DFT results

Compound	Symmetry	Theory	Remark	net magnetic moment μ [μB/atom]
Mo2CoSn	Pnma	DFT-r2SCAN	-	0.00
Ga$_{3}$As$_{2}$P	Imm2, No. 44	DFT-HSE06	-	0.00
La$_{2}$VTe$_{5}$	P$\bar{1}$, No. 2	r²SCAN+rVV10	-	0.00
CoPd$_{2}$ZrO$_{6}$	C2/m, No. 12	r²SCAN+U	the magnetic order is undecided	0.00
ordered Mg$_{0.6}$Cd$_{0.4}$O	P2/m, No. 10	DFT-r2SCAN	-	0.00
TiGeRuO$_{6}$	Pc, No. 7	DFT-r2SCAN	-	0.00
CsTaS4	Cc	DFT-HSE06	-	0.00
Au$_{2}$MoS$_{4}$	P$\bar{1}$, No. 2	r²SCAN+rVV10	-	0.00